DFT results

formula & case & theory & remark & O K-edge XANES onset shift (same atom, with defect minus without) [eV] & O K-edge absorption centroid shift relative to the same atom without the defect [eV] \\
\hline
InGaZnO$_4$ (amorphous, low density, 4.75 g/cm³) & O atom (of a hydroxyl; neighbours Ga at 1.97 Å (which has 4 O), In at 2.24 Å (5 O), Zn at 2.31 Å (5 O); H at 0.966 Å; 0.97 Å from the defect) at interstitial H (charge +1; as a hydroxyl; nearest metals Ga at 2.4 Å, In at 2.6 Å, Zn at 2.8 Å, Ga at 3.2 Å and Zn at 3.3 Å) & LAK with a full core hole on r²SCAN geometries & such values missed their lab check; a learned potential made the glass & 0.97 & 0.49 \\